compound & symmetry & theory & remark & bulk modulus [GPa] \\
\hline
monoclinic InGaS$_2$ & #8 & PET-OMat-S+D3(BJ) (machine-learned potential) & doubtful: it relaxed to a cell whose proportions differ from the given one's by over 8% & 31 \\
monoclinic Hf$_2$CoSn & #11 & SevenNet-0 (machine-learned potential) & doubtful: it relaxed to a cell whose proportions differ from the given one's by over 8% & 98 \\
MnSeF & P3m1 & rVV10 & - & 37 \\
tetragonal SnGeSe$_4$ & #112 & PET-OMAD-S (machine-learned potential) & - & 22 \\
monoclinic Ti$_3$Nb$_3$Ta$_2$C$_6$ & #6 & PET-OMAD-S (machine-learned potential) & - & 236 \\
tetragonal Y$_5$InSe$_4$ & #87 & PET-OMat-S (machine-learned potential) & - & 65 \\
Zr4PdPt3Ge4 & Pm & MACE-MPA-0 (machine-learned potential) & - & 169 \\
monoclinic In$_2$AlGa$_3$P$_4$As$_2$ & #5 & HSE06 & - & 76 \\
tetragonal Be$_2$GeSiP$_4$ & #82 & r2SCAN & - & 96 \\
monoclinic GaAl$_7$P$_4$As$_4$ & #8 & PET-MAD-S 1.6+D3(BJ) (machine-learned potential) & - & 76 \\
orthorhombic Pt$_3$Ni$_7$ & #25 & PET-OMat-S (machine-learned potential) & - & 210 \\
tetragonal TiAuAl$_2$ & #123 & PBEsol & - & 136 \\